{"compound": "tetragonal AgZn₂AlS₄", "space_group": "#121", "system": "In_Zn defect, at the defect's most favorable μ limit", "method": "r2SCAN with HSE06 band edges", "remark": "further charges may be stable", "formation energy for E_F in the middle of the band gap [eV]": 0.25}
{"compound": "cubic Ba₂IrPtZn₆", "space_group": "#225", "system": "(100) facet, a half-occupied layer of Ba₂Zn₂ termination above IrPtZn₄", "method": "r2SCAN", "vertical relaxation of surface zinc (negative towards the centre of the slab) [angstrom]": -0.06, "vertical relaxation of surface barium (negative towards the centre of the slab) [angstrom]": -0.50}
{"compound": "monoclinic Na₃GaB₄O₉", "space_group": "#11", "system": "(100) facet, Na termination above 2 O", "method": "r2SCAN", "surface energy γ [J/m²]": 0.36}
{"compound": "Ca2ZnAsP", "space_group": "Cmc21", "system": "neutral Ca vacancy, site 4a at 0 0.03 0, Ca-rich", "method": "r2SCAN", "defect formation energy (no ionic relaxation) [eV]": 4.61, "ΔM_net [μB]": 0.0}
{"compound": "MgO", "space_group": "Fm-3m", "system": "Li on Mg's site next to Sc on Mg's site", "method": "HSE06", "remark": "at or just beyond a band edge in HSE06", "(0/-) charge transition level above the VBM [eV]": 6.72, "(0/-) charge transition level below the CBM [eV]": -0.18}
{"compound": "monoclinic LuNbO₄", "space_group": "#13", "system": "V_Lu defect", "method": "HSE06", "(2+/+) charge transition level above the VBM [eV]": 0.90, "(2+/+) charge transition level below the CBM [eV]": 4.08, "(+/0) charge transition level above the VBM [eV]": 1.11, "(+/0) charge transition level below the CBM [eV]": 3.86, "(0/-) charge transition level above the VBM [eV]": 1.47, "(0/-) charge transition level below the CBM [eV]": 3.50}
{"compound": "Bi4V2O11", "space_group": "Cm", "system": "(111) surface, ending in half a plane of O over Bi and Bi, from the bulk band edges", "method": "r2SCAN", "ionization potential (IP) [eV]": 5.71}
{"compound": "monoclinic BaZn₂", "space_group": "#15", "system": "(001) facet, Zn termination above Ba", "method": "r2SCAN", "vertical relaxation of surface zinc (negative towards the centre of the slab) [angstrom]": -0.38}
{"compound": "M-YTaO4", "space_group": "C2/c", "system": "Ti on Ta's site", "method": "r2SCAN with HSE06 band edges", "remark": "further charges may be stable", "spectral width of the emission at T = 300 K (e⁻ capture, initial q = 0) [eV]": 0.69}
{"compound": "orthorhombic TlCl", "space_group": "#63", "method": "HSE06", "theoretical electronic band gap of a single layer [eV]": 4.30}
{"compound": "cubic In₃GaP₄", "space_group": "#215", "system": "Pᵢ defect", "method": "r2SCAN with HSE06 band edges", "number of unpaired electrons per defect of charge +1": 0.00, "number of unpaired electrons per defect of charge 0": 1, "number of unpaired electrons per defect of charge -1": 0.00}
{"compound": "monoclinic InGaZnO₄", "space_group": "#10", "system": "N_O–F_O, ordered arrangement of the alloy atoms", "method": "PBE0", "remark": "the host may rearrange around N_O(+2)", "pairing energy for F_O⁺ + N_O²⁺ -> (F_O–N_O)³⁺ (energy cost of separating the pair) [eV]": -0.68}
{"compound": "Rh", "system": "Rh-vacancy-assisted migration of Rh-site Si", "method": "r2SCAN", "energy barrier for three-dimensional migration [eV]": 1.15, "energy at the top of the highest solute-atom jump [eV]": 0.43, "diffusion activation energy Q [eV]": 2.86, "vacancy formation energy (E_vf) [eV]": 1.81, "E_bind of the vacancy-impurity complex (attractive if > 0) [eV]": 0.09}
{"compound": "trigonal BaInGaF₆", "space_group": "#156", "system": "Ba_In defect", "method": "r2SCAN with HSE06 band edges", "number of unpaired electrons per defect of charge +1": 0.00, "number of unpaired electrons per defect of charge 0": 1, "number of unpaired electrons per defect of charge -1": 0.00}
{"compound": "trigonal SrCa₂O₃", "space_group": "#164", "system": "Srᵢ defect", "method": "r2SCAN with HSE06 band edges", "(2+/+) charge transition level above the VBM [eV]": 4.87, "(2+/+) charge transition level below the CBM [eV]": 0.13, "(+/0) charge transition level above the VBM [eV]": 4.97, "(+/0) charge transition level below the CBM [eV]": 0.03}
{"compound": "triclinic Bi₃SbO₇", "space_group": "#2", "system": "N_O defect, 2i site at (0.09, 0.93, 0.27)", "method": "r2SCAN with HSE06 band edges", "E_ZPL (electron capture, initial charge 0) [eV]": 2.62, "reorganisation energy λ for electron capture by a centre of charge 0 [eV]": 0.65, "mean phonon energy ħω for electron capture at q = 0 [meV]": 57, "lower bound to the Huang-Rhys S factor for electron capture at a centre in charge state 0": 11.6, "classical NMP barrier (e⁻ capture, initial charge state 0) [eV]": 1.48, "free-to-bound emission peak (radiative electron capture, initial q = 0) [eV]": 1.96}
{"compound": "tetragonal LiAlTe₂", "space_group": "#122", "system": "V_Li defect", "method": "r2SCAN+rVV10 with HSE06 band edges", "remark": "further charges may be stable", "(0/-) charge transition level above the VBM [eV]": 0.65, "(0/-) charge transition level below the CBM [eV]": 2.44}
{"compound": "triclinic Y₄Zr₃O₁₂", "space_group": "#2", "system": "Zrᵢ defect", "method": "r2SCAN with HSE06 band edges", "emission FWHM at 300 K for hole capture in charge state +3 [eV]": 0.63}
{"compound": "tetragonal AgGaGeS₄", "space_group": "#82", "system": "Al_Ge defect", "method": "r2SCAN with HSE06 band edges", "remark": "further charges may be stable", "number of unpaired electrons per defect of charge 0": 1, "number of unpaired electrons per defect of charge -1": 0.00}
{"compound": "tetragonal perovskite SrHfO₃", "system": "Ce_Sr defect, at the defect's most favorable μ limit", "method": "r2SCAN with HSE06 band edges", "remark": "The perfect crystal gains by a distortion that a defect or a carrier set off in another calculation, so it is probably unstable at 0 K, and these numbers are for the undistorted form", "formation energy for E_F in the middle of the band gap [eV]": -1.40}
{"compound": "rock salt SrTe", "system": "V_Te migration, q = +2", "method": "HSE06", "remark": "not checked against measurements", "migration barrier for the shortest hop (4.74 Å) [eV]": 1.66}
{"compound": "orthorhombic BaAl₄O₇", "space_group": "#31", "system": "Si_Al defect, Wyckoff position 4b at (0.12, 0.68, 0.48)", "method": "HSE06", "(+/-) charge transition level above the VBM [eV]": 5.69, "(+/-) charge transition level below the CBM [eV]": 0.37}
{"compound": "monoclinic K₂Be(SeO₄)₂·2H₂O", "space_group": "#14", "system": "(100) facet, O termination above O and H, from the bulk band edges", "method": "r2SCAN", "E_vac − E_CBM [eV]": 2.78}
{"compound": "trigonal Na₂TiF₆", "space_group": "#150", "system": "(11-20) facet, 2 Na termination above 2 F, from the bulk band edges", "method": "HSE06", "ionization potential (IP) [eV]": 10.03}
{"compound": "tetragonal Ag₂GaAlTe₄", "space_group": "#82", "system": "(001) facet, a half-occupied layer of AgGa termination above 2 Te, from the bulk band edges", "method": "HSE06", "E_vac − E_CBM [eV]": 3.77}
{"compound": "cubic Ba₂ZnTeO₆", "space_group": "#225", "system": "(110) facet, 2 O termination above Ba₂ZnTeO₂", "method": "r2SCAN", "energy of occupied surface states above the valence band maximum [eV]": 0.45, "mean in-plane tensile surface stress [N/m]": 0.7}
{"compound": "tetragonal CdSiN₂", "space_group": "#122", "system": "(102) facet, N termination above Cd₂Si₂N₂, from the bulk band edges", "method": "r2SCAN", "ionization potential (IP) [eV]": 6.04}
{"compound": "monoclinic Ga₂O₃", "system": "F_O defect, 4i site at (0.16, 0, 0.61)", "method": "HSE06", "(+/0) charge transition level above the VBM [eV]": 4.18, "(+/0) charge transition level below the CBM [eV]": 0.03}
{"compound": "Nb5Se2Te2", "space_group": "I4/m", "system": "random alloy", "method": "r2SCAN", "ΔH_f [eV/atom]": -0.60}
{"compound": "orthorhombic Cu₃PS₄", "space_group": "#31", "system": "Br_S defect, Wyckoff site 4b, x = 0.24, y = 0.67, z = 0.62, growth conditions minimizing the defect formation energy", "method": "r2SCAN with HSE06 band edges", "formation energy (charge +1, Fermi level at VBM) [eV]": 0.77, "formation energy (charge -1, Fermi level at VBM) [eV]": 2.77}
{"compound": "orthorhombic Ti₂Ge₃Si", "space_group": "#20", "system": "(130) facet, Ti₂Ge₃Si termination above Ti₂Ge₃Si", "method": "r2SCAN", "surface energy γ [J/m²]": 1.43}
{"compound": "CaZrO3", "space_group": "R-3c", "system": "(10-11) surface, ending in half a plane of CaO over O, from the bulk band edges", "method": "HSE06", "ionization potential (IP) [eV]": 6.72}